DFT results

We ran ωB97X-D3(BJ) on gaseous MoCl3(OiPr) (name: trichloro(isopropoxo)molybdenum) and found that its Hirshfeld charge on the Mo atom is 0.66 e, its least positive Hirshfeld charge on one Cl atom is -0.20 e, its most positive Hirshfeld charge on one Cl atom is -0.19 e, its Hirshfeld charge on the isopropoxo ligand is -0.05 e, its Hirshfeld spin population on the Mo atom is 1.54 and its lowest Hirshfeld spin population on one Cl atom is 0.11.
When gaseous MoCp(OH)2⁺ (singlet, cation of: (cyclopentadienyl)dihydroxomolybdenum) is calculated with ωB97X-D3(BJ) (remark: a ground state's spin is unsure), the Hirshfeld charge on the Mo atom is 0.78 e, the Hirshfeld charge on the cyclopentadienyl ligand is 0.32 e and the Hirshfeld charge on each hydroxo ligand is -0.05 e.
When gaseous Mo(C4H6)(CO)2 (name: (butadiene)dicarbonylmolybdenum) is calculated with ωB97X-D3(BJ), the Hirshfeld charge on the Mo atom is 0.44 e, the Hirshfeld charge on the butadiene ligand is -0.15 e, the least positive Hirshfeld charge on one carbonyl ligand is -0.19 e and the most positive Hirshfeld charge on one carbonyl ligand is -0.10 e.
We ran ωB97X-D3(BJ) on gaseous Mo(C6H6)(CO)3⁺ (doublet, cation of: (benzene)tricarbonylmolybdenum) and found that its Hirshfeld charge on the Mo atom is 0.37 e, its Hirshfeld charge on the benzene ligand is 0.51 e, its Hirshfeld charge on each carbonyl ligand is 0.04 e, its Hirshfeld spin population on the Mo atom is 0.64, its Hirshfeld spin population on the benzene ligand is 0.12 and its lowest Hirshfeld spin population on one carbonyl ligand is 0.04.